Simulation summary

Ca3Ge2As4 in P21/c, holes by r²SCAN+SOC (remark: The undoped crystal's own electrons and holes change the coefficient by 10 μV/K or more up to 10¹⁸ per cm³ at 900 K, and the second set's often at heavier doping and lower temperature too. Those values hang on the gap, and on giving electrons and holes the same relaxation time. r2SCAN usually makes a gap too narrow. In the DFT code and without spin-orbit coupling, HSE06 gives these bands a gap of 1.22 eV) => 300 K Seebeck coefficient when doped to 1e+18 carriers per cubic centimeter 426 uV/K, 300 K Seebeck coefficient when doped to 1e+19 carriers per cubic centimeter 233 uV/K, 300 K Seebeck coefficient when doped to 1e+20 carriers per cubic centimeter 77 uV/K, 300 K Seebeck coefficient when doped to 1e+21 carriers per cubic centimeter 39 uV/K
TlCuPO4 in #15, at 300 K by r²SCAN => phonon frequency below which 50% of the heat is carried for a grain size of 100 nm 81 1/cm, phonon frequency below which 90% of the heat is carried for a grain size of 100 nm 325 1/cm